Simulation summary

Compound, Space group, System, Functional, Remark, Result
Cu2 Na1 S4 V1, P4̄2m, -, r2SCAN meta-GGA, doubtful, hole mass (harmonic mean over directions) 0.828 m_e
Ge3 Se1 Sn2 Te4, Cm, -, r2SCAN meta-GGA, -, hole mass (harmonic mean over directions) 0.134 m_e
Ge1 Hf1 O6 Zr1, P3m1, -, r2SCAN meta-GGA, -, hole mass (harmonic mean over directions) 1.040 m_e
Pt1 S4 Sn1, P3̄m1, -, rev-vdW-DF2, doubtful: the gap is so narrow that the bands may be inverted, hole mass (harmonic mean over directions) 1.020 m_e
Cu4I3Cl, P-43m, -0.5% biaxial strain in the (001) plane, optB88-vdW, -, hole mass (harmonic mean over directions) 0.486 m_e
Cs2SrTe2, Ibam, -, r2SCAN meta-GGA, -, hole mass (harmonic mean over directions) 1.124 m_e
C1 Se2, P4₂/mnm, [110]–[001] shear strain: +1.5%, rev-vdW-DF2, doubtful, hole mass (harmonic mean over directions) 0.945 m_e
Ca3MgTe4O16, C2, -, GGA-PBEsol, -, hole mass (harmonic mean over directions) 2.675 m_e
Ba4HfSn2RuO12, R-3m, -, GGA-PBEsol, -, hole mass (harmonic mean over directions) 3.463 m_e; largest spin moment on one atom 1.370 μB
Cs2 Cu1 K1 Rb2 Sb2, R3̄m, (101̄0) plane strained biaxially by +2%, GGA-PBEsol, -, "hole mass (harmonic mean over directions) 1.308 m_e; energy relative to the unstrained cell 2.442 meV/atom; mean in-plane stress, positive in tension 0.503 GPa"
InGaMgO4, R3m, -0.8% biaxial strain in the (0001) plane, GGA-PBEsol, doubtful, hole mass (harmonic mean over directions) 2.736 m_e
Nb1 O10 P1 Ta2, Cm, -, GGA-PBEsol, doubtful, hole mass (harmonic mean over directions) 1.704 m_e